Calculated properties

tetragonal Sr₃PbS₄ [I4/mmm]; r2SCAN meta-GGA; formation energy from the elements -2.02 eV/atom